DFT results

Hf0.5Zr0.5O2 (polar orthorhombic Pca2₁) doped with Ca on 3.12% of the cation sublattice and charge-balanced by vacancies on 1.56% of O sites, (001) film, -2% epitaxial strain, one Zr16Hf15CaO63 SQS supercell
functional: r2SCAN+rVV10
effective coordination number of calcium: 5.9
mean bond distance of Ca to its bonded neighbours: 2.277 Å
effective coordination number of hafnium: 6.7
mean bond distance of Hf to its bonded neighbours: 2.113 Å
effective coordination number of zirconium: 6.7
mean bond distance of Zr to its bonded neighbours: 2.128 Å